Calculated properties

Ni₂Si in Pnma, P interstitial, most stable site, P takes a site of Si and pushes that atom out, P next to 9 Ni, host Ni/Si displaced off the lattice sites by DFT (r2SCAN) => shortest P-Ni interatomic distance 2.03 angstrom, P offset from the closest perfect-lattice Si position (a vacancy) 0.54 angstrom, distance from P to the nearest Ni vacancy 2.9 angstrom